Computed values

The $\mathrm{Ti_{Mg}}$–$\mathrm{Vac_{O}}$ center in magnesia in Fm$\bar{3}$m (q = +1, S = 1/2, approximately C_2v symmetry) was studied in DD-PBE0 on HSE06 geometries, where its summed spin population Σρ(Mg) equals -0.01 electrons, its summed spin population Σρ(O) equals 0.08 electrons and its summed spin population Σρ(Ti) equals 0.93 electrons.